First-principles data

With r2SCAN, we obtain for ScTi5 in P-62m an electronic DOS in a window of about ±0.2 eV centered on the Fermi energy of 0.897 states/eV per atom, a Drude ħω_p (rms average over x, y and z) of 3.035 eV, an intraband plasma energy for polarisation parallel to the basal plane of 3.219 eV, a Drude plasma frequency for light polarized along c of 2.628 eV, a direction-averaged ρλ of 16.04 10⁻¹⁶ Ω m² and a basal-plane resistivity scaling figure of merit (ρ$_{0λ}$) of 15.52 10⁻¹⁶ Ω m².

With PBEsol, we obtain for As$_{2}$SbZn in Cm an electronic DOS in a window of about ±0.2 eV centered on the Fermi energy of 0.371 states/eV per atom, a shear modulus (VRH average) of 27.69 GPa, an E$_{VRH}$ of 72.79 GPa, a Drude ħω_p (rms average over x, y and z) of 5.757 eV, a direction-averaged ρλ of 14.41 10⁻¹⁶ Ω m² and a Poisson's ratio (Hill) of 0.314.

With r2SCAN, we obtain for YScAuAg in F-43m an electronic DOS in a window of about ±0.2 eV centered on the Fermi energy of 0.633 states/eV per atom, a mean Fermi speed of 4.671 10⁵ m/s, a Drude ħω_p (rms average over x, y and z) of 4.385 eV and a direction-averaged ρλ of 13.76 10⁻¹⁶ Ω m².

Calculations on AgMgY$_{2}$ in P4/mmm with r2SCAN yield an electronic DOS in a window of about ±0.2 eV centered on the Fermi energy of 0.916 states/eV per atom, a mean Fermi speed of 3.333 10⁵ m/s, a Drude ħω_p (rms average over x, y and z) of 3.674 eV, an intraband plasma energy for polarisation parallel to the basal plane of 3.815 eV, a Drude plasma frequency for light polarized along c of 3.375 eV and a direction-averaged ρλ of 14.58 10⁻¹⁶ Ω m².

Calculations on Cu$_{2}$Pt$_{3}$ in P$\bar{3}$m1 with r2SCAN yield an electronic DOS in a window of about ±0.2 eV centered on the Fermi energy of 1.294 states/eV per atom, a Drude ħω_p (rms average over x, y and z) of 5.581 eV, an intraband plasma energy for polarisation parallel to the basal plane of 5.378 eV, a Drude plasma frequency for light polarized along c of 5.966 eV, a direction-averaged ρλ of 7.433 10⁻¹⁶ Ω m² and a basal-plane resistivity scaling figure of merit (ρ$_{0λ}$) of 7.946 10⁻¹⁶ Ω m².

Calculations on Cu$_{2}$MgSc in P4/mmm with vdW-DF3-opt2 yield an electronic DOS in a window of about ±0.2 eV centered on the Fermi energy of 0.560 states/eV per atom and a mean Fermi speed of 5.583 10⁵ m/s.

With BEEF-vdW, we obtain for AsGa$_{3}$N$_{2}$ in I$\bar{4}$m2 an electronic DOS in a window of about ±0.2 eV centered on the Fermi energy of 0.109 states/eV per atom.

With HSE12, we obtain for ordered SrCd$_{2}$Al$_{0.5}$In$_{0.5}$Si in C2 an electronic DOS in a window of about ±0.2 eV centered on the Fermi energy of 0.179 states/eV per atom.